First-principles data

HSE06-D3(BJ)//r2SCAN+rVV10 run on adsorbate-free Si(001)-(2×1) strained biaxially by −3.0% in the surface plane, reaction SiH4(g) → SiH3* + H* (dissociative adsorption) at the two atoms of one dimer (bare Si and bare Si), cell cross-section 2.22 nm² parallel to the surface (remark: not checked against measurements) finished: adsorption energy prior to reaction, negative for binding = -0.53 eV, energy change on going from the separated reactants to the product = -2.29 eV
r2SCAN+rVV10 run on α-cristobalite SiO₂(101) with single silanols (one OH per surface Si) at 4.9 per nm², reaction O-H* + CoCp2 → O-Co(C5H5)* + CpH (first ligand exchange), cell cross-section 1.63 nm² parallel to the surface (remark: not checked against measurements) finished: adsorption energy prior to reaction, negative for binding = -0.74 eV, reaction energy from separated reactants to adsorbed products, before desorption = -0.37 eV